DFT results

crystal & case & theory & remark & result \\
\hline
Sn diffusion along the coincidence interface of Ru(0001) with Ti-terminated TiN(111) & matched at 16:13 surface cells, rotated by 13.9°, TiN strained by 0.3% and 0.3% & DFT (PBEsol) & the same calculation in r2SCAN missed its lab check; an idealized interface & migration barrier of the pair of substitutional Sn and a vacancy on Ru sites (along [2-1-10]) 2.54 eV; migration barrier of the pair of substitutional Sn and a vacancy on Ru sites (along [01-10]) 2.54 eV \\
Sn diffusion in bulk hcp Ru & - & RPBE & the same calculation in r2SCAN missed its lab check & migration barrier of the pair of substitutional Sn and a vacancy on Ru sites 2.34 eV \\